A (001) film of CuAsS (about 11 Å thick, with Li for the outermost As) was studied in PBEsol, where its average nearest-neighbor distance equals 2.231 Å, its out-of-plane distance between the outermost atoms equals 8.278 Å and its substituent–host nearest-neighbor distance in the film equals 2.277 Å. Within PBE, a (110) film of CuAl (about 10 Å thick, with Au for the outermost Al) is found to have an average nearest-neighbor distance of 2.572 Å, an out-of-plane distance between the outermost atoms of 8.025 Å and a substituent–host nearest-neighbor distance in the film of 2.628 Å. Within PBEsol, the (010) face of PtNiSi$_{2}$ [Pmc2$_{1}$] (5.8 Å film) is found to have an average nearest-neighbor distance of 2.301 Å, a vertical distance between the film's topmost and bottommost nuclei of 4.500 Å and a closest atom–atom distance of 2.276 Å. Within PBE, the (110) face of CsTlClI [P4mm] (10.5 Å film) is found to have an average nearest-neighbor distance of 3.213 Å, a vertical distance between the film's topmost and bottommost nuclei of 7.042 Å and a closest atom–atom distance of 2.894 Å. The (100) face of ordered ZnSe$_{0.2}$Te$_{0.8}$ [Imm2] (6.4 Å film) was studied in PBEsol, where its average nearest-neighbor distance equals 2.513 Å, its vertical distance between the film's topmost and bottommost nuclei equals 4.679 Å and its closest atom–atom distance equals 2.385 Å. The (010) surface of Ta2WMo3 [Amm2] (9.2 Å film) was studied in PBE, where its average nearest-neighbor distance equals 2.730 Å, its vertical distance between the film's topmost and bottommost nuclei equals 6.986 Å and its closest atom–atom distance equals 2.696 Å. Within PBEsol, the (100) face of Ti$_{2}$CO$_{2}$ [I$\bar{4}$m2] (6.5 Å film) is found to have an average nearest-neighbor distance of 1.826 Å, a vertical distance between the film's topmost and bottommost nuclei of 5.707 Å and a closest atom–atom distance of 1.436 Å. Within r2SCAN, the (10$\bar{1}$1) face of GeSb$_{2}$Se$_{2}$Te$_{2}$ [R$\bar{3}$m] (7.1 Å film) is found to have an average nearest-neighbor distance of 2.635 Å, a vertical distance between the film's topmost and bottommost nuclei of 6.938 Å and a closest atom–atom distance of 2.458 Å. A (100) surface slab of NbWO$_{4}$ (about 10 Å thick ({110} on the underlying tetragonal axes), with S for the outermost O) was studied in PBEsol, where its average nearest-neighbor distance equals 2.036 Å, its out-of-plane distance between the outermost atoms equals 11.26 Å and its substituent–host nearest-neighbor distance in the film equals 2.442 Å. Within PBE, the (110) face of γ-TiCu [P4/nmm] (6.6 Å film) is found to have an average nearest-neighbor distance of 2.559 Å, a vertical distance between the film's topmost and bottommost nuclei of 4.377 Å and a closest atom–atom distance of 2.539 Å. The (110) surface of AgCu2Al3 [P2/m] (9.5 Å film) was studied in r2SCAN, where its average nearest-neighbor distance equals 2.455 Å, its vertical distance between the film's topmost and bottommost nuclei equals 7.646 Å and its closest atom–atom distance equals 2.414 Å. Within PBEsol, the (11$\bar{2}$0) face of ordered AlP$_{0.5}$As$_{0.25}$Sb$_{0.25}$ [R3m] (8.0 Å film) is found to have an average nearest-neighbor distance of 2.394 Å, a vertical distance between the film's topmost and bottommost nuclei of 7.324 Å and a closest atom–atom distance of 2.329 Å. Within PBE, the (11$\bar{2}$0) face of InGaNAs [P3m1] (5.6 Å film) is found to have an average nearest-neighbor distance of 2.170 Å, a vertical distance between the film's topmost and bottommost nuclei of 4.791 Å and a closest atom–atom distance of 1.913 Å. Within PBEsol, the (110) face of VFe$_{2}$Co [P4/mmm] (8.1 Å film) (remark: doubtful) is found to have an average nearest-neighbor distance of 2.375 Å, a vertical distance between the film's topmost and bottommost nuclei of 6.179 Å and a closest atom–atom distance of 2.351 Å. Within r2SCAN, the (101) surface of Cr2In [I4/mmm] (8.6 Å film) (remark: doubtful) is found to have an average nearest-neighbor distance of 2.357 Å, a vertical distance between the film's topmost and bottommost nuclei of 6.790 Å and a closest atom–atom distance of 2.116 Å. A (111) film of Fe3Pt (about 9 Å thick, with Mn for the outermost Fe) was studied in PBE, where its average nearest-neighbor distance equals 2.625 Å, its out-of-plane distance between the outermost atoms equals 6.700 Å and its substituent–host nearest-neighbor distance in the film equals 2.642 Å. Within r2SCAN, the (100) surface of NiAgCu2 [I-4m2] (5.5 Å film) is found to have an average nearest-neighbor distance of 2.545 Å, a vertical distance between the film's topmost and bottommost nuclei of 3.988 Å and a closest atom–atom distance of 2.513 Å. Within PBEsol, the (010) face of alpha-lead(II) fluoride [Pnma] (7.7 Å film) is found to have an average nearest-neighbor distance of 2.348 Å, a vertical distance between the film's topmost and bottommost nuclei of 6.177 Å and a closest atom–atom distance of 2.293 Å. Within PBE, the (010) face of LiAg$_{3}$Br$_{4}$ [C2/m] (8.2 Å film) is found to have an average nearest-neighbor distance of 2.602 Å, a vertical distance between the film's topmost and bottommost nuclei of 8.050 Å and a closest atom–atom distance of 2.523 Å. Within PBEsol, the (11$\bar{2}$0) face of AgCuAl$_{3}$ [P3m1] (4.2 Å film) is found to have an average nearest-neighbor distance of 2.552 Å, a vertical distance between the film's topmost and bottommost nuclei of 2.438 Å and a closest atom–atom distance of 2.510 Å. Within PBEsol, the (110) surface of ZrSi2 [Cmcm] (3.6 Å film) is found to have an average nearest-neighbor distance of 2.455 Å, a vertical distance between the film's topmost and bottommost nuclei of 2.379 Å and a closest atom–atom distance of 2.358 Å. Within PBEsol, the (11$\bar{2}$0) face of KSr$_{2}$AsI$_{2}$ [P$\bar{6}$m2] (9.0 Å film) is found to have an average nearest-neighbor distance of 3.155 Å, a vertical distance between the film's topmost and bottommost nuclei of 7.035 Å and a closest atom–atom distance of 2.936 Å. Within PBE, the (001) face of Ta (tantalum metal) [Im$\bar{3}$m] (5.0 Å film) is found to have an average nearest-neighbor distance of 2.756 Å, a vertical distance between the film's topmost and bottommost nuclei of 2.892 Å and a closest atom–atom distance of 2.756 Å. The (11$\bar{2}$0) face of ordered In$_{0.5}$Al$_{0.5}$P$_{0.5}$As$_{0.5}$ [R3m] (8.1 Å film) was studied in LDA, where its average nearest-neighbor distance equals 2.400 Å, its vertical distance between the film's topmost and bottommost nuclei equals 6.665 Å and its closest atom–atom distance equals 2.315 Å.